Simulation summary

compound  space group  system  experiment  functional  remark  theoretical energy band gap [eV]
Hf$_{2}$TiGeO$_{8}$  Cm, #8  -  -  GW (G0W0@PBE)  -  5.14
In$_{3}$GaSe$_{2}$S$_{2}$  P3m1, #156  -  -  LDA  -  0.37
halite (sodium chloride)  -  -  band gap 8.5 eV (NaCl structure, approximate value)  PBEsol+SOC  -  4.98
Ge$_{2}$Bi$_{2}$Te$_{5}$  Cm, #8  +1% biaxial strain parallel to (100)  -  PBE0@PBE  doubtful: the step to a band edge, which was taken from another method's bands, may not hold here  1.24
smithsonite (zinc carbonate)  -  ε_[0001] = -1.2%, uniaxial  -  HSE06@PBE  -  5.88
Ge2SbAuTe5  P3m1  +1% biaxial strain in the (0001) plane  -  PBE  -  0.00
titanium dioxide (TiO$_{2}$)  P3$_{1}$21, #152  -  TiO2 (phase not stated): band gap 3.05 eV (at T above 800 K)  HSE06  -  4.99
cubic LaAlO3  Pm-3m  +2.25% biaxial strain in the (001) plane  unstrained LaAlO3 (perovskite, R-3c): band gap 5.6 eV  HSE06  -  4.48